formula	case	theory	remark	ΔE(free molecule + empty glass → pre-reaction complex) [eV]
hydrogenated amorphous silicon carbonitride (SiCN:H) with 39% H (modelled as Si36N22C28H54)	reaction Si-C + HCl → Si-Cl + H-C of one molecule with one Si-C bond, at one 1.92 Å bond picked for a low transition state, with the attacked Si bonded to 2 N and 2 C, and the leaving C to 1 H and 3 Si at angles of 93°, 102° and 146° to the bond	r²SCAN+rVV10	not checked against measurements; the glass is a bond-switching model	-0.36